Calculated properties

Ba2Pt2Ag (Immm) by isotropic Eliashberg theory in r2SCAN → r2SCAN superconducting transition temperature from isotropic Eliashberg theory 0.0 K
Ga2Al3SeI9 (P3) by r2SCAN → formation energy from the elements -0.7 eV/atom
InS (P63mc) by r2SCAN+rVV10 with independent particles and HSE06's gap, where absorption reaches 1 per μm → optical absorption edge taken at α = 1 μm⁻¹ 1.65 eV
orthorhombic MgSeO4 (Imma) by HSE06 → computed direct band gap 5.24 eV, ρ 3.85 g/cm³, E_compound − E_competing phases 38 meV per atom
Cs4Hg3ZnGa4Te12 (C2/c), (110) surface by r2SCAN → γ_surf 0.2 J m-2
tetragonal LiZnInN2 (P-4m2) by HSE06 → cell volume per atom 12 Å^3/atom
orthorhombic Mg2BeS3 (Imm2) by DD-r2SCANH → computed electronic band gap 5.3 eV
orthorhombic RbAu2Ga (Pmna) by r2SCAN → cell volume per atom 26 Å^3/atom